First-principles data

- Fe5Sb3As [Imm2]: r2SCAN volume 16.7 Å³/atom
- PdGa3 [Cmcm]: r2SCAN volume 16.5 Å³/atom
- Sn2Si5 [C2/m]: PET-MAD-S 1.6 (machine-learned potential) volume 23.9 Å³/atom
- Pt2Pd8Sn [C2/m]: MACE-MPA-0 (machine-learned potential) volume 15.8 Å³/atom
- Rh2InP [Pmmn]: PBEsol volume 16.1 Å³/atom
- Ta2NbHfO8 [Pmmm]: PBEsol volume 11.9 Å³/atom
- TaNbPd4 [Cmmm]: HISS volume 15.6 Å³/atom
- Sr2VN3 [C2/c]: PBEsol volume 15.7 Å³/atom
- GaB2P3 [Imm2]: HSE06 volume 14.1 Å³/atom
- SrPdSb [P6_3/mmc]: PBEsol volume 26.5 Å³/atom
- Hf3WPd4Si4 [Pm]: PBEsol volume 15.3 Å³/atom
- U3FePt2Ga3 [P-6]: PBEsol (remark: doubtful) volume 17.6 Å³/atom
- RhBi4 [P4/nbm]: r2SCAN volume 27.4 Å³/atom
- VTa2NbC4 [R-3m]: r2SCAN volume 10.6 Å³/atom
- Ir3RhAl12 [Imm2]: PET-MAD-S 1.6 (machine-learned potential) volume 15.3 Å³/atom
- RbLiTeCl6 [P312]: PET-OMat-S (machine-learned potential) volume 32.4 Å³/atom